Calculated properties

Si (elemental silicon), Te–F complex (Te$_{\mathrm{Si}}$–F$_{\mathrm{i}}$), in its lowest form at each charge | DD-r²SCAN (remark: unreliable, as a carrier is only weakly bound) | dE_f/dε for biaxial strain in the (001) plane, tension positive, q = 0 -158 meV/% | minimum ∂E$_{form}$/∂ε over orientations, uniaxial tension along [110] with lateral relaxation, charge state 0 -88 meV/% | dE_f/dε for uniaxial stress ∥ [110] (ε > 0 in tension, q = 0, max. over orientations) -60 meV/%
monoclinic InGaZnO$_4$ (indium gallium zinc oxide) (No. 10), N–F complex (N$_{\mathrm{O}}$–F$_{\mathrm{i}}$), with its cations ordered, in its lowest form at each charge | HSE06 (remark: the pair may not be bound; the supercell may bias an open shell's anisotropy; not checked against measurements) | dE_f/dε_∥ ((001) biaxial strain, tension positive, charge state -1, E$_F$ = E$_{VBM}$) -186 meV/% | ∂E$_{form}$/∂ε for [100] uniaxial loading with free lateral relaxation, tensile strain positive, charge -1, Fermi energy at the VBM -36 meV/%
orthorhombic Si$_2$N$_2$O (disilicon dinitride oxide) (No. 36), Co on the Si site (Co$_{\mathrm{Si}}$), in its lowest form at each charge | DD-r²SCAN (remark: the supercell may bias an open shell's anisotropy; not checked against measurements) | dE_f/dε_∥ ((001) biaxial strain, tension positive, charge state -2, E$_F$ = E$_{VBM}$) -254 meV/% | ∂E$_{form}$/∂ε for [100] uniaxial loading with free lateral relaxation, tensile strain positive, charge -2, Fermi energy at the VBM -142 meV/%
hexagonal lanthanum sesquioxide (No. 164), lanthanum–oxygen divacancy (V$_{\mathrm{La}}$–V$_{\mathrm{O}}$), in its lowest form at each charge | DD-r²SCAN (remark: the supercell may bias an open shell's anisotropy; not checked against measurements) | dE_f/dε_∥ ((001) biaxial strain, tension positive, charge state -2, E$_F$ = E$_{VBM}$) -90 meV/% | dE_f/dε for uniaxial stress ∥ [100] (ε > 0 in tension, q = -2, E$_F$ = E$_{VBM}$, min. over orientations) -22 meV/% | strain coefficient of the formation energy (tension positive) for uniaxial loading along [100] with free lateral relaxation, most positive over orientations, charge -2, Fermi level at E$_V$ -8 meV/%
beta-gallium sesquioxide (No. 12), Re on the Ga site (Re$_{\mathrm{Ga}}$), in its lowest form at each charge | r²SCAN (remark: the supercell may bias an open shell's anisotropy; not checked against measurements) | dE_f/dε_∥ ((001) biaxial strain, tension positive, charge state +2, E$_F$ = E$_{VBM}$) -54 meV/% | ∂E$_{form}$/∂ε for [100] uniaxial loading with free lateral relaxation, tensile strain positive, charge +2, Fermi energy at the VBM 17 meV/%
cubic diindium trioxide, Tc on the In site (Tc$_{\mathrm{In}}$), in its lowest form at each charge | DD-r²SCAN (remark: the supercell may bias an open shell's anisotropy; not checked against measurements) | minimum dE_f/dε over defect orientations for biaxial tensile strain in the (001) plane, q = +3, E$_F$ at the VBM -35 meV/% | (dE_f/dε_∥)_max over orientations, (001) biaxial strain, tension positive, q = +3, E$_F$ = E$_{VBM}$ 3 meV/% | dE_f/dε for uniaxial stress ∥ [110] (ε > 0 in tension, q = +3, E$_F$ = E$_{VBM}$, min. over orientations) -21 meV/% | strain coefficient of the formation energy (tension positive) for uniaxial loading along [110] with free lateral relaxation, most positive over orientations, charge +3, Fermi level at E$_V$ 1 meV/%
MgO (magnesium monoxide), Ag on the Mg site (Ag$_{\mathrm{Mg}}$), in its lowest form at each charge | HSE06 (remark: the supercell may bias an open shell's anisotropy; not checked against measurements) | lowest (most negative or least positive) strain derivative of the formation energy among defect orientations, (001) biaxial tension, q = 0 -148 meV/% | biaxial strain coefficient of the defect formation energy ((001) plane, tensile positive), highest value over all orientations, charge state 0 -30 meV/% | minimum ∂E$_{form}$/∂ε over orientations, uniaxial tension along [110] with lateral relaxation, charge state 0 -71 meV/% | dE_f/dε for uniaxial stress ∥ [110] (ε > 0 in tension, q = 0, max. over orientations) -15 meV/%
α-quartz silicon(IV) oxide, Tc on the Si site (Tc$_{\mathrm{Si}}$), in its lowest form at each charge | HSE06 (remark: the supercell may bias an open shell's anisotropy; not checked against measurements) | dE_f/dε_∥ ((001) biaxial strain, tension positive, charge state -1, E$_F$ = E$_{VBM}$) -101 meV/% | dE_f/dε for uniaxial stress ∥ [100] (ε > 0 in tension, q = -1, E$_F$ = E$_{VBM}$, min. over orientations) -71 meV/% | strain coefficient of the formation energy (tension positive) for uniaxial loading along [100] with free lateral relaxation, most positive over orientations, charge -1, Fermi level at E$_V$ -9 meV/%
theta-Al2O3 (C2/m), vacancy of Al next to a vacancy of O, in its lowest form at each charge | HSE06 (remark: the supercell may bias an open shell's anisotropy; not checked against measurements) | dE_f/dε for biaxial strain in the (001) plane, tension positive, q = 0 158 meV/% | strain derivative of the defect formation energy under uniaxial tension along [100], charge state 0 42 meV/%
m-HfO2, technetium replacing hafnium, in its lowest form at each charge | HSE06 (remark: the supercell may bias an open shell's anisotropy; not checked against measurements) | dE_f/dε_∥ ((001) biaxial strain, tension positive, charge state +1, E$_F$ = E$_{VBM}$) 119 meV/% | ∂E$_{form}$/∂ε for [100] uniaxial loading with free lateral relaxation, tensile strain positive, charge +1, Fermi energy at the VBM 61 meV/%
beta-trisilicon tetranitride, Y on the Si site (Y$_{\mathrm{Si}}$), in its lowest form at each charge | r²SCAN (remark: the supercell may bias an open shell's anisotropy; not checked against measurements) | dE_f/dε_∥ ((001) biaxial strain, tension positive, charge state +1, E$_F$ = E$_{VBM}$) -342 meV/% | dE_f/dε for uniaxial stress ∥ [100] (ε > 0 in tension, q = +1, E$_F$ = E$_{VBM}$, min. over orientations) -272 meV/% | strain coefficient of the formation energy (tension positive) for uniaxial loading along [100] with free lateral relaxation, most positive over orientations, charge +1, Fermi level at E$_V$ 78 meV/%
tetragonal HfSiO$_4$ (hafnium(IV) silicate) (No. 141), hafnium–oxygen divacancy (V$_{\mathrm{Hf}}$–V$_{\mathrm{O}}$), in its lowest form at each charge | DD-r²SCAN (remark: the supercell may bias an open shell's anisotropy; not checked against measurements) | dE_f/dε_∥ ((001) biaxial strain, tension positive, charge state -3, E$_F$ = E$_{VBM}$) -92 meV/% | dE_f/dε for uniaxial stress ∥ [100] (ε > 0 in tension, q = -3, E$_F$ = E$_{VBM}$, min. over orientations) -56 meV/% | strain coefficient of the formation energy (tension positive) for uniaxial loading along [100] with free lateral relaxation, most positive over orientations, charge -3, Fermi level at E$_V$ -32 meV/%
monoclinic zirconium(IV) oxide (No. 14), Au on the Zr site (Au$_{\mathrm{Zr}}$), in its lowest form at each charge | DD-r²SCAN (remark: the supercell may bias an open shell's anisotropy; not checked against measurements) | dE_f/dε_∥ ((001) biaxial strain, tension positive, charge state +2, E$_F$ = E$_{VBM}$) 98 meV/% | ∂E$_{form}$/∂ε for [100] uniaxial loading with free lateral relaxation, tensile strain positive, charge +2, Fermi energy at the VBM 73 meV/%
monoclinic HfZrO$_4$ (hafnium zirconate) (No. 7), Ti on the Hf site (Ti$_{\mathrm{Hf}}$), an ordered alloy, in its lowest form at each charge | DD-r²SCAN (remark: the supercell may bias an open shell's anisotropy; not checked against measurements) | dE_f/dε_∥ ((001) biaxial strain, tension positive, charge state -1, E$_F$ = E$_{VBM}$) 32 meV/% | ∂E$_{form}$/∂ε for [100] uniaxial loading with free lateral relaxation, tensile strain positive, charge -1, Fermi energy at the VBM 35 meV/%
tetragonal ZrSiO$_4$ (zirconium(IV) silicate) (No. 141), Si-site vacancy (V$_{\mathrm{Si}}$), in its lowest form at each charge | HSE06 (remark: the same atoms are lower as another defect; a doubtful state; the supercell may bias an open shell's anisotropy; not checked against measurements) | dE_f/dε for biaxial strain in the (001) plane, tension positive, q = 0 -117 meV/% | minimum ∂E$_{form}$/∂ε over orientations, uniaxial tension along [100] with lateral relaxation, charge state 0 -65 meV/% | dE_f/dε for uniaxial stress ∥ [100] (ε > 0 in tension, q = 0, max. over orientations) -47 meV/%
rutile SnO2 (P42/mnm), Al on Sn's site, in its lowest form at each charge | HSE06 (remark: the supercell may bias an open shell's anisotropy; not checked against measurements) | dE_f/dε for biaxial strain in the (001) plane, tension positive, q = 0 77 meV/% | strain derivative of the defect formation energy under uniaxial tension along [100], charge state 0 16 meV/%
CaF2 (Fm-3m), vacancy of Ca, in its lowest form at each charge | HSE06 (remark: the supercell may bias an open shell's anisotropy; not checked against measurements) | minimum dE_f/dε over defect orientations for biaxial tensile strain in the (001) plane, q = -1, E$_F$ at the VBM -134 meV/% | (dE_f/dε_∥)_max over orientations, (001) biaxial strain, tension positive, q = -1, E$_F$ = E$_{VBM}$ -67 meV/% | dE_f/dε for uniaxial stress ∥ [110] (ε > 0 in tension, q = -1, E$_F$ = E$_{VBM}$, min. over orientations) -38 meV/% | strain coefficient of the formation energy (tension positive) for uniaxial loading along [110] with free lateral relaxation, most positive over orientations, charge -1, Fermi level at E$_V$ -15 meV/%
anatase TiO2 (I41/amd), Mn on Ti's site, in its lowest form at each charge | DD-r²SCAN (remark: the supercell may bias an open shell's anisotropy; not checked against measurements) | dE_f/dε_∥ ((001) biaxial strain, tension positive, charge state -2, E$_F$ = E$_{VBM}$) -177 meV/% | ∂E$_{form}$/∂ε for [100] uniaxial loading with free lateral relaxation, tensile strain positive, charge -2, Fermi energy at the VBM -71 meV/%
cubic yttrium sesquioxide, N–H complex (N$_{\mathrm{O}}$–H$_{\mathrm{i}}$), in its lowest form at each charge | HSE06 (remark: the pair may not be bound; the supercell may bias an open shell's anisotropy; not checked against measurements) | minimum dE_f/dε over defect orientations for biaxial tensile strain in the (001) plane, q = +3, E$_F$ at the VBM -184 meV/% | (dE_f/dε_∥)_max over orientations, (001) biaxial strain, tension positive, q = +3, E$_F$ = E$_{VBM}$ -5 meV/% | dE_f/dε for uniaxial stress ∥ [110] (ε > 0 in tension, q = +3, E$_F$ = E$_{VBM}$, min. over orientations) -86 meV/% | strain coefficient of the formation energy (tension positive) for uniaxial loading along [110] with free lateral relaxation, most positive over orientations, charge +3, Fermi level at E$_V$ 21 meV/%
α-quartz GeO2 (P3121), Hf on Ge's site, in its lowest form at each charge | HSEsol (remark: the supercell may bias an open shell's anisotropy; not checked against measurements) | dE_f/dε_∥ ((001) biaxial strain, tension positive, charge state +1, E$_F$ = E$_{VBM}$) -36 meV/% | dE_f/dε for uniaxial stress ∥ [100] (ε > 0 in tension, q = +1, E$_F$ = E$_{VBM}$, min. over orientations) -33 meV/% | strain coefficient of the formation energy (tension positive) for uniaxial loading along [100] with free lateral relaxation, most positive over orientations, charge +1, Fermi level at E$_V$ 22 meV/%